Simulation summary

Compound & Space group & System & Theory & Remark & Conduction band minimum below the vacuum level [eV] \\
\hline
Mg2MnSe3 & Imm2 & (100) surface, 8.4 Å film & optPBE-vdW & not the ground state & 4.34 \\
Co$_{2}$BaF$_{6}$(11$\bar{2}$0) surface & P$\bar{3}$1m, #162 & 10.6 Å thick layer & r2SCAN meta-GGA & - & 3.51 \\
TaGaO$_{4}$(110) surface & Pnc2, #30 & 8.5 Å thick layer & HSE06 hybrid DFT & - & 4.40 \\
CrSCl & P3m1, #156 & 2D sheet, 3 layers thick & rVV10 & doubtful & 5.82 \\
ordered GaSe$_{0.5}$S$_{0.5}$ & Imm2, #44 & 2D sheet, 2 layers thick & rev-vdW-DF2 & - & 4.21 \\
Cs2TlSb & Imm2 & (100) surface, 11.5 Å film & DFT (PBEsol) & - & 1.96 \\
AgBSe$_{2}$ & - & neutral Ag antisite on the Se site (3-fold site) in a sheet, simulation box of 32 atoms & DFT-LDA & doubtful & 4.30 \\
ordered CdS$_{0.5}$Se$_{0.5}$(110) surface & I4$_{1}$/amd, #141 & 7.8 Å thick layer & DFT-LDA & - & 5.23 \\